Computed values

| compound | functional | d_min(C–Ru), adsorbate C to surface Ru [angstrom] | longest C-C bond length in the adsorbate [angstrom] | longest carbon-hydrogen bond length in the adsorbate [angstrom] |
|---|---|---|---|---|
| CH2CHC on Ru(10-11) | rev-vdW-DF2 | 2.07 | 1.46 | 1.13 |